We ran r²SCAN+rVV10 on C2/m HgCdO2(100) on Pnma SrGd2O4(001) and found that its work of separation is 1.19 J/m², its shortest distance across is 2.16 Å and its interface dipole is -0.0272 eV.
We ran r²SCAN+rVV10 on Pm-3m NiAl(110)/P4/mbm Nb3Si2(110) and found that its work of separation is 3.63 J/m², its shortest distance across is 2.31 Å and its contact potential is 0.293 eV.
When Pnma TiSi(001)/P63/mmc Dy(0001), coincidence cell 4 is calculated with r²SCAN+rVV10, the work of separation is 2.75 J/m², the shortest distance across is 2.75 Å and the contact potential is 0.647 eV.
We ran r²SCAN+rVV10 on P4/nmm HfSiS(001) on R-3m LiPb(10-11) and found that its work of separation is 0.957 J/m², its shortest distance across is 2.59 Å and its contact potential is 1.90 eV.
We ran r²SCAN+rVV10 on I4/mmm In(101)/Fm-3m YP(100) and found that its work of separation is 0.919 J/m², its shortest distance across is 2.71 Å and its contact potential is -0.00433 eV.
When P42/nmc ZrO2(100)/I-42d CaGeN2(001), coincidence cell 2 is calculated with r²SCAN+rVV10, the work of separation is 1.96 J/m², the shortest distance across is 1.85 Å and the interface dipole is 0.796 eV.
We ran r²SCAN+rVV10 on P63mc ZnS(10-10) [4H polytype] on C2/m AlNbO4(001) and found that its work of separation is 0.554 J/m², its shortest distance across is 2.05 Å and its interface dipole is 0.655 eV.
We ran r²SCAN+rVV10 on Fm-3m Al(100)/Pnma Cr3C2(001) and found that its work of separation is 3.89 J/m², its shortest distance across is 2.13 Å and its contact potential is -0.503 eV.